DFT results

| formula | space group | case | method | potential for electrochemical adsorption of OH at the r²SCAN level [V] | electrosorption valency of OH (r2SCAN) |
|---|---|---|---|---|---|
| Ag5Ga2 | C2/c | pH: 14 | r²SCAN | 0.05 | -1.2 |